According to PET-OMat-S (machine-learned potential), PbAs2O6 (P-31m) has a volume per atom of 13.3 Å^3/atom.
At the HSE level, Pb4SrSe4S (Immm) (remark: doubtful) shows a CBM effective mass of 0.22 m0.